formula & space group & case & theory & remark & principal ²⁹Si hyperfine value (smallest in size) [MHz] & principal ²⁹Si hyperfine value (middle in size) [MHz] & principal ²⁹Si hyperfine value (largest in size) [MHz] \\
\hline
Si-I & - & interstitial Cr atom neighboring a Zn substitutional (Crᵢ–Zn_Si), charge -1, spin 5/2, about C3v symmetry, nucleus: Si with 4 Si at 2.36 to 2.41 Å and 1 Cr at 2.77 Å, 2.77 Å from the atom with the most spin, mean of 3 alike & HSE06 & the isotropic part lacks core polarization & -1.03 & 2.51 & 3.02 \\
3C-SiC & F4̄3m, cubic & Au at the Si position (Au_Si), 3C polytype, charge +2, spin 1/2, about C3v symmetry, nucleus: Si with 4 C at 1.88 to 1.89 Å, 3.43 Å from the atom with the most spin, mean of 3 alike & HSE06 & the isotropic part lacks core polarization & 2.07 & 2.71 & 2.86 \\
alpha-quartz SiO2 & P3221 & C on Si's site next to S on O's site, charge -1, spin 1/2, about C1 symmetry, nucleus: Si with 4 O at 1.61 to 1.63 Å, 2.62 Å from the atom with the most spin & HSE06 & a lower, rearranged state exists; the isotropic part lacks core polarization & -4.14 & -4.41 & -9.18 \\
beta-Si₃N₄ & - & interstitial O atom neighboring Hf at the Si position (Oᵢ–Hf_Si), charge -1, spin 1/2, about C1 symmetry, nucleus: Si with 4 N at 1.76 to 1.85 Å and 1 O at 1.79 Å, 1.79 Å from the atom with the most spin & HSE06 & this charge is never the stable one; the isotropic part lacks core polarization & 25.6 & 28.9 & 29.5 \\
Si₂N₂O & Cmc2₁, orthorhombic & Ni at the Si position (Ni_Si), charge +1, spin 5/2, about C1 symmetry, nucleus: Si with 1 O at 1.61 Å and 3 N at 1.71 to 1.75 Å, 3.04 Å from the atom with the most spin, mean of 2 alike & HSE06 & the isotropic part lacks core polarization & 4.31 & 4.90 & 5.25 \\
zinc-blende SiGe & F-43m & Tc on Si's site, an ordered alloy, charge 0, spin 1/2, about D2d symmetry, nucleus: Si with 4 Ge at 2.40 Å, 7.84 Å from the atom with the most spin, mean of 4 alike & HSE06 & the isotropic part lacks core polarization & -0.72 & -0.88 & -1.16 \\